DFT results

DFT (r2SCAN) gives tetragonal TaFeIr₂ in No. 123 a calculated density of 17.89 g cm⁻³, an energy above the convex hull of competing phases of 18 meV/atom, a cohesive energy per atom of 7.24 eV/atom and a DOS at E_F of 0.38 per eV per atom.

DFT (r2SCAN) gives Nᵢ in triclinic Fe₃Al₂Si₃ in No. 2 an excess volume of the cell with one added N atom over the pristine cell of 7.9 Å³ and a change in total cell magnetisation on addition of one nitrogen atom of 0.00 Bohr magnetons.

DFT (r2SCAN) predicts that Ti3Fe2Si3 in P63/mcm has an E_form of -0.61 eV/atom.

DFT (r2SCAN) gives rhombohedral Hf₅Ga₂C₃ in No. 166 a bulk elastic modulus of 161 GPa.

r²SCAN+rVV10 predicts that Y4N2Te2S in C2/m has a mean atomic volume of 23.9 Å³ per atom.

DFT (r2SCAN) predicts that the (11-20) surface of Lu in P63/mmc has a vacuum work function of 3.16 eV. Measurements on Lu (hcp, P63/mmc) find a work function of 3.3 eV.

DFT (r2SCAN) gives orthorhombic TaNb₁₅B₁₆ in No. 35 a bulk elastic modulus of 275 GPa.

r²SCAN+rVV10 predicts that RbLuZnSe3 in Cmcm has an E_form of -1.60 eV/atom.